Task: estimate the r2SCAN result for LaPdSiN (space group P4/nmm).
Answer: Si 3p PDOS per atom integrated over occupied states 2.3, occupied Si 3p band centre relative to EF -4.19 eV, N 2p PDOS per atom integrated over occupied states 4.1 and occupied N 2p band centre relative to EF -4.01 eV

Task: estimate the r2SCAN result for Y6NiGe2 (space group P-62m).
Answer: Y 4d PDOS per atom integrated over occupied states 2.0, occupied Y 4d band centre relative to EF -1.46 eV, Ni 3d PDOS per atom integrated over occupied states 8.8, occupied Ni 3d band centre relative to EF -1.82 eV, Ge 4s PDOS per atom integrated over occupied states 1.4 and occupied Ge 4s band centre relative to EF -8.15 eV

Task: estimate the r2SCAN result for Y3IrIn3Ge2 (space group P-62m).
Answer: Y 4d PDOS per atom integrated over occupied states 2.1, occupied Y 4d band centre relative to EF -2.75 eV, Ir 5d PDOS per atom integrated over occupied states 8.1, occupied Ir 5d band centre relative to EF -2.93 eV, In 5s PDOS per atom integrated over occupied states 1.0 and occupied In 5s band centre relative to EF -6.73 eV

Task: estimate the r2SCAN+rVV10 result for C16H12N3O4Re (space group P-1).
Answer: C 2p PDOS per atom integrated over occupied states 2.6, occupied C 2p band center relative to the valence band maximum -5.53 eV, O 2p PDOS per atom integrated over occupied states 4.5 and occupied O 2p band center relative to the valence band maximum -5.15 eV